Calculated properties

crystal  space group  theory  CBM effective mass [m_0]
Na2TlBr3  #71  mBEEF  0.80